Computed values

r²SCAN+SOC gives a neutral N_i center in hexagonal Zr4AsN2S (P-6m2) (32-atom cell) a density of states within about 0.4 eV of the Fermi level of 0.376 states/eV per atom.
optB86b-vdW gives hexagonal SnTi2 (P63/mmc) a density of states within about 0.4 eV of the Fermi level of 0.944 states/eV per atom.